{"compound": "AlSb", "space_group": "#216", "system": "Al-site B at the (111) ISF, in the q = 0 charge state", "method": "HSE06 on r2SCAN geometries (VASP)", "remark": "not checked against measurements", "E_seg at the site nearest the fault plane, negative for binding [eV]": 0.027, "segregation energy at the lowest-energy site near the fault (negative = bound) [eV]": -0.007}
{"compound": "amorphous indium gallium zinc oxide with an atomic ratio of In:Ga:Zn = 1:3:2", "system": "Ga atom (bonded to 4 O at 1.81 to 1.93 Å), quenched structure 2, no defects", "method": "r2SCAN", "remark": "such values missed their lab check; a learned potential made the glass", "⁷¹Ga C_Q [MHz]": 19.0, "asymmetry parameter η of the electric field gradient tensor": 0.76}